DFT results

Crystal; Space group; System; Functional; Depth of the Fe acceptor level from the nearest band edge [eV]
Sr2Al2S5; Cmcm; Fe atom occupying an Al lattice site; derived from HSE06, and from the study of a defect (r²SCAN, against HSE06's band edges); 1.71
CuZnGa2Si3BN8; Pc; Fe atom occupying a Ga lattice site; derived from HSE06, and from the study of a defect (r²SCAN, against HSE06's band edges); 1.70
Mg2Al2S5; P-3m1; Fe atom occupying an Al lattice site; derived from HSE06, and from the study of a defect (r²SCAN+rVV10, against HSE06's band edges); 1.13
CuSi2BN4; Pmn21; Fe atom occupying a B lattice site; derived from HSE06, and from the study of a defect (r²SCAN, against HSE06's band edges); 1.81